La2YGa6 in R-3m by AM05 (remark: doubtful: it includes the strain energy of another functional's geometry) → E_mix (ref. LaGa₂ and YGa₂, both P6/mmm) 8.981 meV atom⁻¹